crystal, space group, functional, result
Y3Ir2Ge4, C2/m, r2SCAN, interband contribution to ε2 at 0.5 eV 57; interband contribution to ε2 at 0.75 eV 36; interband contribution to ε2 at 1 eV 28; interband contribution to ε2 at 1.25 eV 24; interband contribution to ε2 at 1.5 eV 19; interband contribution to ε2 at 2 eV 16
hexagonal ScHf, #187, r2SCAN, interband contribution to ε2 at 0.5 eV 52; interband contribution to ε2 at 0.75 eV 29; interband contribution to ε2 at 1 eV 21; interband contribution to ε2 at 1.25 eV 20; interband contribution to ε2 at 1.5 eV 20; interband contribution to ε2 at 2 eV 22
tetragonal Fe2RuZnN, #123, r2SCAN, interband contribution to ε2 at 3 eV 13; interband contribution to ε2 at 5 eV 8.2
cubic PdTi4S8, #216, r2SCAN, interband contribution to ε2 at 0.5 eV 27; interband contribution to ε2 at 0.75 eV 13; interband contribution to ε2 at 1 eV 17; interband contribution to ε2 at 1.25 eV 15; interband contribution to ε2 at 1.5 eV 16; interband contribution to ε2 at 2 eV 9.1
monoclinic Pd2Pt3Au, #12, r2SCAN, interband contribution to ε2 at 0.5 eV 128; interband contribution to ε2 at 0.75 eV 73; interband contribution to ε2 at 1 eV 51; interband contribution to ε2 at 1.25 eV 37; interband contribution to ε2 at 1.5 eV 28; interband contribution to ε2 at 2 eV 18
tetragonal Y2Au3Ga5, #115, r2SCAN, interband contribution to ε2 at 0.5 eV 53; interband contribution to ε2 at 0.75 eV 38; interband contribution to ε2 at 1 eV 19; interband contribution to ε2 at 1.25 eV 18; interband contribution to ε2 at 1.5 eV 19; interband contribution to ε2 at 2 eV 22
orthorhombic Ba2Pd, #62, r2SCAN, interband contribution to ε2 at 3 eV 10; interband contribution to ε2 at 5 eV 3.6
tetragonal BaYZn2, #123, r2SCAN, interband contribution to ε2 at 3 eV 7.1; interband contribution to ε2 at 5 eV 3.9
Y3NiAl3Ge2, P-62m, r2SCAN, interband contribution to ε2 at 0.5 eV 26; interband contribution to ε2 at 0.75 eV 8.9; interband contribution to ε2 at 1 eV 12; interband contribution to ε2 at 1.25 eV 21; interband contribution to ε2 at 1.5 eV 26; interband contribution to ε2 at 2 eV 16
trigonal IrCuZn, #156, r2SCAN, interband contribution to ε2 at 0.5 eV 8.3; interband contribution to ε2 at 0.75 eV 14; interband contribution to ε2 at 1 eV 31; interband contribution to ε2 at 1.25 eV 40; interband contribution to ε2 at 1.5 eV 30; interband contribution to ε2 at 2 eV 30
LaRhPdSn2, P21/m, r2SCAN, interband contribution to ε2 at 0.5 eV 81; interband contribution to ε2 at 0.75 eV 47; interband contribution to ε2 at 1 eV 33; interband contribution to ε2 at 1.25 eV 20; interband contribution to ε2 at 1.5 eV 14; interband contribution to ε2 at 2 eV 10
tetragonal Mg2Rh2Zn, #127, r2SCAN, interband contribution to ε2 at 3 eV 11; interband contribution to ε2 at 5 eV 7.4
rhombohedral Y2Ru3Ge, #166, r2SCAN, interband contribution to ε2 at 3 eV 13; interband contribution to ε2 at 5 eV 8.5
TaNb2C2, R-3m, r2SCAN, interband contribution to ε2 at 3 eV 14; interband contribution to ε2 at 5 eV 11
Ba4MgZn3, P4/mmm, r2SCAN, interband contribution to ε2 at 0.5 eV 35; interband contribution to ε2 at 0.75 eV 29; interband contribution to ε2 at 1 eV 25; interband contribution to ε2 at 1.25 eV 15; interband contribution to ε2 at 1.5 eV 9.4; interband contribution to ε2 at 2 eV 14
hexagonal SrPdAs, #187, r2SCAN, interband contribution to ε2 at 0.5 eV 3.9; interband contribution to ε2 at 0.75 eV 4.6; interband contribution to ε2 at 1 eV 24; interband contribution to ε2 at 1.25 eV 4.7; interband contribution to ε2 at 1.5 eV 2.3; interband contribution to ε2 at 2 eV 8.7
La5HgTe4, I4/m, r²SCAN+rVV10, interband contribution to ε2 at 3 eV 4.8; interband contribution to ε2 at 5 eV 7.5
Hf2IrGa, P21/m, r2SCAN, interband contribution to ε2 at 3 eV 13; interband contribution to ε2 at 5 eV 11
tetragonal Sc2PdGa9, #123, r2SCAN, interband contribution to ε2 at 3 eV 15; interband contribution to ε2 at 5 eV 9.0
hexagonal YV6Sn2Ge4, #191, r2SCAN, interband contribution to ε2 at 3 eV 13; interband contribution to ε2 at 5 eV 15
orthorhombic Sc3Zn4Ga4, #71, r2SCAN, interband contribution to ε2 at 0.5 eV 55; interband contribution to ε2 at 0.75 eV 32; interband contribution to ε2 at 1 eV 27; interband contribution to ε2 at 1.25 eV 23; interband contribution to ε2 at 1.5 eV 21; interband contribution to ε2 at 2 eV 20
tetragonal Sc5Ni4Ir, #123, r2SCAN, interband contribution to ε2 at 0.5 eV 31; interband contribution to ε2 at 0.75 eV 32; interband contribution to ε2 at 1 eV 24; interband contribution to ε2 at 1.25 eV 14; interband contribution to ε2 at 1.5 eV 11; interband contribution to ε2 at 2 eV 7.4
Ag3In8Ga, Pm-3m, r2SCAN, interband contribution to ε2 at 0.5 eV 129; interband contribution to ε2 at 0.75 eV 52; interband contribution to ε2 at 1 eV 45; interband contribution to ε2 at 1.25 eV 58; interband contribution to ε2 at 1.5 eV 49; interband contribution to ε2 at 2 eV 18
orthorhombic CaLaSn2, #38, r2SCAN, interband contribution to ε2 at 0.5 eV 23; interband contribution to ε2 at 0.75 eV 25; interband contribution to ε2 at 1 eV 28; interband contribution to ε2 at 1.25 eV 9.3; interband contribution to ε2 at 1.5 eV 10; interband contribution to ε2 at 2 eV 15
Mg2RhGe, R3m, r2SCAN, interband contribution to ε2 at 0.5 eV 24; interband contribution to ε2 at 0.75 eV 42; interband contribution to ε2 at 1 eV 26; interband contribution to ε2 at 1.25 eV 21; interband contribution to ε2 at 1.5 eV 17; interband contribution to ε2 at 2 eV 11
Nb4InC2Se, P-6m2, r2SCAN, interband contribution to ε2 at 0.5 eV 50; interband contribution to ε2 at 0.75 eV 60; interband contribution to ε2 at 1 eV 37; interband contribution to ε2 at 1.25 eV 28; interband contribution to ε2 at 1.5 eV 22; interband contribution to ε2 at 2 eV 16
Mg6Pd5Cu, Immm, r2SCAN, interband contribution to ε2 at 3 eV 7.4; interband contribution to ε2 at 5 eV 3.5
tetragonal ZrNiRhGa, #119, r2SCAN, interband contribution to ε2 at 0.5 eV 48; interband contribution to ε2 at 0.75 eV 31; interband contribution to ε2 at 1 eV 25; interband contribution to ε2 at 1.25 eV 24; interband contribution to ε2 at 1.5 eV 24; interband contribution to ε2 at 2 eV 28
tetragonal Ni9IrZn2, #123, r2SCAN, interband contribution to ε2 at 3 eV 12; interband contribution to ε2 at 5 eV 5.9
cubic Ca4Rh3H12, #229, r2SCAN, interband contribution to ε2 at 3 eV 0.71; interband contribution to ε2 at 5 eV 4.3
tetragonal CaYIr4Ge4, #123, r2SCAN, interband contribution to ε2 at 0.5 eV 15; interband contribution to ε2 at 0.75 eV 16; interband contribution to ε2 at 1 eV 20; interband contribution to ε2 at 1.25 eV 18; interband contribution to ε2 at 1.5 eV 16; interband contribution to ε2 at 2 eV 15
LaRh2PtB, P4/mmm, r2SCAN, interband contribution to ε2 at 3 eV 16; interband contribution to ε2 at 5 eV 11